Calculated properties

Q: What does DFT-r2SCAN give for a Zn atom (bonded to 5 O; 3.54 Å from the defect) at an O vacancy holding one H (charge +1; as H on metal; the missing O was bonded to 2 In, 1 Ga and 1 Zn; nearest metals In at 2.0 Å, In at 2.1 Å, Ga at 2.7 Å, Zn at 2.9 Å and Zn at 3.0 Å) in a-InGaZnO (In:Ga:Zn = 3:2:1) (remark: not checked against measurements; a learned potential made the glass; without the cell's charged background, about 0.2 eV higher per unit of positive charge; with the core hole its sign may differ)?
A: The initial-state Zn 1s core-level binding energy shift relative to the Zn average in the defect-free film is -0.19 eV and the change in the atom's initial-state Zn 1s binding energy on introducing the defect is -0.15 eV.

Task: estimate the r²SCAN molecular dynamics result for the recoil ejection of SiHO2 from the surface of Si0.5Ge0.5(100)-(2×1), with one H on each dimer atom, then modified (added O: 6.5 per nm²) (kick along the outward normal to the group SiHO2 as a whole with ligands that it shared with its neighbours, which has 1 Si-O, 1 O-Ge and 1 O-Si bonds to the surface and whose Si lies 1.21 Å below the highest atom, 1.22 nm² cell at 0 K, one trajectory after a recoil of 16.16 eV).
Answer: normal component of the SiHO<sub>2</sub> kinetic energy after 85.15 fs 2.48 eV and normal component of the SiHO<sub>2</sub> kinetic energy after 104.65 fs 2.28 eV

Task: estimate the rev-vdW-DF2 result for bond scission in SiFN(CH<sub>3</sub>)<sub>2</sub>* to give N(CH<sub>3</sub>)<sub>2</sub>* and SiF* on ZrSi<sub>2</sub>(021) with Si termination (axis convention c < a < b) (remark: not checked against measurements).
Answer: reaction energy for separately adsorbed reactants and products -0.75 eV

Task: estimate the RPBE//rev-vdW-DF2 result for the reaction MoO2Cl2* + B* → MoO2Cl* + BCl* on Mo(321) precovered with 16.2 B per nm² (1.11 nm² cell) (remark: it may split as it lands; the barrier may be far too high, as the path may not begin at the reactant's lowest pose; the surface itself rearranges; the layer rearranges into a higher form than its reference, and a lower one may exist; the search may have missed a lower arrangement of the layer).
Answer: activation energy relative to the separately adsorbed reactants 1.37 eV

Task: estimate the r²SCAN+rVV10 on rescaled r²SCAN geometries result for the V_Ru–S complex in tetragonal Al<sub>3</sub>Ru<sub>2</sub> in I4/mmm (S coordination: 4 Ru + 5 Al, one Al shifted from Al site to Ru site, includes vacancy creation, reference states: gaseous S<sub>2</sub> for S, pure element for removed Ru) (remark: not checked against measurements).
Answer: solution energy E<sub>sol</sub> excluding zero-point energy 0.82 eV and zero-point-corrected dissolution energy (zero-point term from r²SCAN) 0.85 eV

Task: estimate the LAK on r²SCAN geometries result for an O atom (bonded to 1 In, 1 Ga and 1 Zn; 2.36 Å from the defect) at interstitial H (charge -1; as H on metal; nearest metals Zn at 1.6 Å, Ga at 1.7 Å, Zn at 3.0 Å, Ga at 3.2 Å and In at 3.3 Å) in a-InGaZnO<sub>4</sub> model prepared by cooling at 3 K/ps (remark: such values missed their lab check; a learned potential made the glass; usually not the lowest form at this charge).
Answer: oxygen-17 quadrupolar coupling C_Q 3.44 MHz

Q: What does r²SCAN ΔSCF on r²SCAN+rVV10 geometries give for a Ta atom (in C6H18N3Ta; bonded to 3 N, and to 3 O of the surface) of the adsorbed product of the step O-H* + O-Ta(NMe2)4* → (O)2Ta(NMe2)3* + HNMe2 (earlier: Ta(NMe2)5 binds at O-H and loses NMe2 as HNMe2) on hydroxylated hexagonal La2O3(0001), with 10.0 OH per nm² (coverage 0.83 per nm²) (remark: not checked against measurements; one of several forms of this termination; the surface is metastable, as it has a lower form; the product may have lower forms; less sure for a transition metal in a compound)?
A: The initial-state part of the Ta 4f7/2 shift (relative to Ta bonded to 5 N in gaseous Ta(NMe2)5) is -0.56 eV.

Q: What does HSE06+D3(BJ)//r²SCAN+rVV10 give for Nb_6 cluster on uncovered β-Si<sub>3</sub>N<sub>4</sub>(0001) (most stable configuration found, no reaction with the surface) (remark: the same calculation in r2SCAN+rVV10 missed its lab check; an atom lies within the surface; rests on an intact structure that is metastable against reacting with the surface; the surface is metastable, as it has a lower form)?
A: The E<sub>b</sub>/n relative to isolated adatoms (positive = attractive) is -0.42 eV.